Simulation summary

Task: estimate the LDA result for GeBiSbTe4 (#160) (remark: without LO-TO splitting).
Answer: highest-frequency Γ mode without LO–TO splitting 174 1/cm

Q: What does r²SCAN give for MgYGaSnN4 (#6) (remark: without LO-TO splitting)?
A: The highest-frequency Γ mode without LO–TO splitting is 659 1/cm.